First-principles data

When gamma-trisilicon tetranitride in Fd-3m, cubic (+1.5% equibiaxial strain in (111)) is calculated with PBEsol, the E_onset (α = 10 μm⁻¹) is 5.507 eV, the reflectance at 589 nm is 16.97 %, the n(589 nm) is 2.401, the extinction coefficient κ (λ = 589 nm) is 0.000, the n(193 nm) is 3.198 and the extinction coefficient κ (λ = 193 nm) is 0.480. As measured, unstrained Si3N4 (amorphous) has a refractive index of 2.05 (infrared).

We ran r²SCAN+rVV10 on PbSrSbBr in R3m, rhombohedral and found that its E_onset (α = 10 μm⁻¹) is 1.905 eV, its reflectance at 589 nm is 32.82 %, its n(589 nm) is 3.547, its extinction coefficient κ (λ = 589 nm) is 0.667, its n(193 nm) is 0.912 and its extinction coefficient κ (λ = 193 nm) is 1.256.